First-principles data

| formula | system | functional | remark | result |
|---|---|---|---|---|
| clean Si(001)-2×1 | reaction SiH3Cl(g) → SiH3* + Cl* (dissociative adsorption; the two halves go to facing atoms of two dimer rows) at whichever two nearby dimer atoms give the lowest path (bare Si and bare Si), 2.36 nm² cell | RPBE//r2SCAN+rVV10 | not checked against measurements | adsorption energy before reaction (negative if bound) 0.14 eV; reaction energy (from the separated reactants to the product, at the best site found) -1.66 eV |
| amorphous In-Ga-O with In:Ga = 1:1 | Ga atom (bonded to 4 O at 1.83 to 1.89 Å), defect-free, quenched sample 4 | r2SCAN | such values missed their lab check; a learned potential made the glass | quadrupole coupling C_Q of ⁷¹Ga -19.0 MHz; field-gradient asymmetry η 0.59 |
| a C vacancy with 3 N in place of 3 Si beside it near the interface of SiO2 on the polar faces of 4H-SiC | 3.8 Å into the 4H-SiC from interface 1, the Si face, (0001), of 4H-SiC against SiO2 | HSE06 | one site in one model | net spin moment (charge state -1) 0.00 μB |
| elementary step cyclo[CCHCH(O)CHCHCH]* → cyclo[CCH(O)CHCCHCH]* + H* on the W(110) surface | - | harmonic transition-state theory on r2SCAN+rVV10//rev-vdW-DF2 | the same calculation in rev-vdW-DF2 missed its lab check on barriers | log10 of the forward rate constant in s⁻¹ (200 °C) 2.5; log10 of the forward rate constant in s⁻¹ (300 °C) 4.4; log10 of the forward rate constant in s⁻¹ (400 °C) 5.7; log10 of the backward rate constant in s⁻¹ (300 °C, per site at unit coverages) 4.0 |
| α-cristobalite SiO2(101) with 4.9 single silanols per nm² | etch step (*O)2(*S)SiF + HF(g) + H2O(g) → (*O)(*S)SiF2 + *OH + H2O(g) (HF breaking the Si-O back bond, with H2O as the proton's relay; S in place of one of the site's O neighbours), 1.63 nm² cell | RPBE//r2SCAN+rVV10 | r2SCAN+rVV10 missed its lab check on barriers; a better way to the gas may need less | overall barrier (largest rise from any state to a later one, desorption included) 1.51 eV |
| In2O3(001) (bixbyite, Ia-3) with an amorphous Al2O3 overlayer | O atom (bonded to 3 Al at 1.78 to 1.92 Å; 2.0 Å into the amorphous Al2O3 from the interface) in a stack | HSE06 ΔSCF | atoms' shifts narrowly missed their lab check; one small model of the interface; includes this model's interface dipole | core-level O 1s binding-energy shift (relative to the mean line inside the bixbyite In2O3) 0.86 eV |
| tetragonal (P42/nmc) ZrO2 with Lu on 6.25% of the cation sites and Nb on 6.25% of the cation sites | stress-free, one quasi-random Zr28Lu2Nb2O64 cell | r2SCAN | not checked against measurements | mean optical permittivity 5.08 |
| gas-phase DEA reaction RuH(CO)4 + e⁻ → Ru(CO)4⁻ + H | - | r2SCAN-D4//ωB97X-D3(BJ) | not checked against measurements | thermochemical threshold energy at 0 K 0.24 eV |
| a single Cu adatom on two layers of pseudomorphic Ru on Cu(111) | - | PBEsol | probably depends on the cell's size; the added element's arrangement is assumed | distance to the nearest Ru atom (at the easiest hop's saddle) 2.43 Å; height above the clean surface's outermost atom (at the easiest hop's saddle) 1.99 Å; Bader charge (at the easiest hop's saddle) 0.09 e; magnitude of its Hirshfeld spin moment (at the easiest hop's saddle) 0.00 μB |
| gas-phase ion-pair formation e⁻ + GaEt2Cl → GaEtCl⁻ + C2H5⁺ + e⁻ | - | ωB97M-V//ωB97X-D3(BJ) | not checked against measurements | thermochemical threshold energy at 0 K 9.05 eV |
| aqueous cleavage of the Si-O bond of Si(C3H7)(OH)2-OSiH3 (a cluster model of a low-k film or a silane's monolayer) by acid hydrolysis with H3O⁺ | 3 further explicit waters, etchant at 1 mol/L, associative path | r2SCAN-D4/SMD//B3LYP-D4 | this method missed its lab check; the change with temperature is unreliable; probably too high, as the hydronium must stay beside the bond | log10 of the Eyring rate per bond in s⁻¹ (80 °C, 1 mol/L of etchant) -1.9; log10 of the Eyring rate per bond in s⁻¹ (160 °C, 1 mol/L of etchant) -1.0 |
| a-InGaZnO4 at a low density of 5.24 g/cm³ | Ga atom (bonded to 4 O at 1.83 to 1.86 Å), defect-free, quenched sample 8 | HSE06 on r2SCAN geometries | such values missed their lab check; a learned potential made the glass | quadrupole coupling C_Q of ⁷¹Ga -12.9 MHz |